Computed values

Within r2SCAN meta-GGA, a •N≡Ga3 dangling bond with an added F, near the interface of Al₂O₃ on GaN(0001) (depth 1.3 Å in the GaN, N-polar (0001̄) face against Al₂O₃, interface 2) (remark: one site in one model; the site was built around H, so may be tight; a lower structure may be missing; not checked against measurements) is found to have a F passivation (binding) energy vs. interstitial F at 5.1 Å depth in GaN, EF − E_VBM = 0 in GaN, positive if bound of 2.48 eV.